Computed values

With harmonic transition-state theory on rev-vdW-DF2, we obtain for the bond-breaking step CH3OH* → CH3O* + hydrogen adatom on rhodium (211) with a preadsorbed CO density of 9.4 nm⁻² (1.07 nm² cell) (remark: this method missed its lab check on clean surfaces' barriers; the layer rearranges into a higher form than its reference, and a lower one may exist) a log10(k1/s⁻¹), forward step, T = 200 °C of 4.8, a log10(k1/s⁻¹), forward step, T = 300 °C of 6.1, a log10(k1/s⁻¹), forward step, T = 400 °C of 7.1 and a log10 of the backward rate constant in site⁻¹ s⁻¹ at 300 °C and unit coverages of 7.7.

With harmonic transition-state theory on optB88-vdW//rev-vdW-DF2, we obtain for the surface dissociation step Hf(NH3)I2* + * → Hf(NH3)I* + I* on Hf/N-terminated HfN(100) (remark: the same calculation in rev-vdW-DF2 missed its lab check on barriers) a log10(k1/s⁻¹), forward step, T = 200 °C of 8.9, a log10(k1/s⁻¹), forward step, T = 300 °C of 9.6 and a log10(k1/s⁻¹), forward step, T = 400 °C of 10.1.